DFT results

r2SCAN molecular dynamics gives the recoil ejection of Al2Cl5 from the surface of hydroxylated α-Al2O3(0001), with 15.3 bridging OH per nm², then modified (OH replaced by Cl: 15.3 per nm²) (kick along the outward normal to the group Al2Cl5 as a whole, which has 2 Al-Cl bonds to the surface and whose Al lies 1.71 Å below the highest atom, 1.37 nm² cell at 0 K, one trajectory after a recoil of 3.395 eV, the departing fragment being the kicked atoms with any ligands that hung on them, less any that have broken away) an elevation gain of the departing fragment at 764.02 fs of 6.50 Å.

r2SCAN molecular dynamics predicts that the recoil ejection of AlH from the surface of initially bare Al(111), then modified (added H: 4.8 per nm²) (kick along the outward normal to the group AlH as a whole, which has 3 Al-Al and 2 Al-H bonds to the surface and whose Al lies 1.49 Å below the highest atom, 0.83 nm² cell at 0 K, one trajectory after a recoil of 1.689 eV, the departing fragment being the kicked atoms with any ligands that hung on them, less any that have broken away) has an elevation gain of the departing fragment at 16.19 fs of 0.51 Å, an elevation gain of the departing fragment at 40.39 fs of 1.03 Å, an elevation gain of the departing fragment at 79.67 fs of 1.51 Å and an elevation gain of the departing fragment at 148.91 fs of 2.00 Å.

r2SCAN molecular dynamics gives the recoil ejection of HfBr from the surface of reconstructed m-HfO<sub>2</sub>(001) (initially bare) with 2.8 per nm² of O→2 Br substitutions (kick along the outward normal to the group HfBr as a whole, which has 3 Hf-O and 1 Hf-Br bonds to the surface and whose Hf lies 2.47 Å below the highest atom, 1.06 nm² cell at 0 K, one trajectory after a recoil of 15.04 eV, the departing fragment being the kicked atoms with any ligands that hung on them, less any that have broken away) (remark: may be off, as the trajectory didn't conserve energy well) an elevation gain of the departing fragment at 190.48 fs of 3.52 Å.

r2SCAN molecular dynamics predicts that the recoil ejection of InCl from the surface of HCl-modified (0.9 nm⁻²) reconstructed a-InGaZnO<sub>4</sub> surface with OH (kick along the outward normal to the group InCl as a whole, which has 5 In-O bonds to the surface and whose In lies 1.94 Å below the highest atom, 1.16 nm² cell at 0 K, one trajectory after a recoil of 10.08 eV, the departing fragment being the kicked atoms with any ligands that hung on them, less any that have broken away) (remark: may be off, as the trajectory didn't conserve energy well; a learned potential made the glass) has an elevation gain of the departing fragment at 14.8 fs of 0.52 Å, an elevation gain of the departing fragment at 29.8 fs of 1.01 Å, an elevation gain of the departing fragment at 47.8 fs of 1.52 Å, an elevation gain of the departing fragment at 67.3 fs of 2.00 Å, an elevation gain of the departing fragment at 94.3 fs of 2.53 Å and an elevation gain of the departing fragment at 128.8 fs of 3.00 Å.

r2SCAN molecular dynamics predicts that the recoil ejection of SiBr from the surface of β-Si3N4(0001) with 6.0 NH2 and 6.0 NH per nm², then modified (NH2 replaced by Br: 0.7 per nm²) (kick along the outward normal to the group SiBr as a whole, which has 3 Si-N bonds to the surface and whose Si lies 2.30 Å below the highest atom, 1.50 nm² cell at 0 K, one trajectory after a recoil of 64.16 eV, the departing fragment being the kicked atoms with any ligands that hung on them, less any that have broken away) has an elevation gain of the departing fragment at 5.05 fs of 0.54 Å, an elevation gain of the departing fragment at 10.12 fs of 1.06 Å, an elevation gain of the departing fragment at 15.23 fs of 1.57 Å, an elevation gain of the departing fragment at 20.34 fs of 2.06 Å, an elevation gain of the departing fragment at 25.47 fs of 2.55 Å and an elevation gain of the departing fragment at 30.62 fs of 3.02 Å.

r2SCAN molecular dynamics predicts that the recoil ejection of SiH from the surface of (2×1)-reconstructed Si<sub>0.5</sub>Ge<sub>0.5</sub>(100) surface with every dimer atom capped by a single H (kick 50° from the outward normal at a random open azimuth to the group SiH as a whole, which has 3 Si-Ge bonds to the surface and whose Si lies 1.47 Å below the highest atom, 1.22 nm² cell at 0 K, one trajectory after a recoil of 8.626 eV, the departing fragment being the kicked atoms with any ligands that hung on them, less any that have broken away) has an elevation gain of the departing fragment at 10.83 fs of 0.51 Å, an elevation gain of the departing fragment at 23.6 fs of 1.02 Å, an elevation gain of the departing fragment at 40.92 fs of 1.52 Å, an elevation gain of the departing fragment at 62.96 fs of 2.00 Å, an elevation gain of the departing fragment at 86.08 fs of 2.51 Å and an elevation gain of the departing fragment at 110.96 fs of 3.01 Å.

r2SCAN molecular dynamics gives the recoil ejection of AlF from the surface of AlN(0001), with NH2 on three in four of the top Al atoms and NH3 on the rest, then modified (NH2 replaced by F: 1.0 per nm²) (kick along the outward normal to the group AlF as a whole, which has 3 Al-N bonds to the surface and whose Al lies 2.52 Å below the highest atom, 1.00 nm² cell at 0 K, one trajectory after a recoil of 15.69 eV, the departing fragment being the kicked atoms with any ligands that hung on them, less any that have broken away) (remark: may be off, as the trajectory didn't conserve energy well) an elevation gain of the departing fragment at 6.7 fs of 0.53 Å, an elevation gain of the departing fragment at 13.72 fs of 1.04 Å, an elevation gain of the departing fragment at 21.63 fs of 1.51 Å, an elevation gain of the departing fragment at 33.61 fs of 2.05 Å, an elevation gain of the departing fragment at 48.61 fs of 2.54 Å and an elevation gain of the departing fragment at 66.61 fs of 3.02 Å.

r2SCAN molecular dynamics predicts that the recoil ejection of MoO from the surface of monolayer of MoS2, then modified (S replaced by 2 O: 2.9 per nm²) (kick along the outward normal to the group MoO as a whole, which has 1 Mo-S and 3 Mo-O bonds to the surface and whose Mo lies 1.53 Å below the highest atom, 1.40 nm² cell at 0 K, one trajectory after a recoil of 9.188 eV, the departing fragment being the kicked atoms with any ligands that hung on them, less any that have broken away) has an elevation gain of the departing fragment at 148.9 fs of 3.54 Å, an elevation gain of the departing fragment at 184.9 fs of 4.01 Å, an elevation gain of the departing fragment at 232.89 fs of 4.53 Å and an elevation gain of the departing fragment at 274.89 fs of 5.01 Å.

r2SCAN molecular dynamics predicts that the recoil ejection of InF from the surface of fluorinated bixbyite In2O3(111), with 10.1 F per nm² (kick along the outward normal to the group InF as a whole with ligands that it shared with its neighbours, which has 2 In-O, 3 In-F and 1 F-In bonds to the surface and whose In lies 1.32 Å below the highest atom, 1.78 nm² cell at 0 K, one trajectory after a recoil of 11.77 eV, the departing fragment being the kicked atoms with any ligands that hung on them, less any that have broken away) has an elevation gain of the departing fragment at 120.39 fs of 3.50 Å, an elevation gain of the departing fragment at 155.01 fs of 4.04 Å and an elevation gain of the departing fragment at 189.98 fs of 4.52 Å.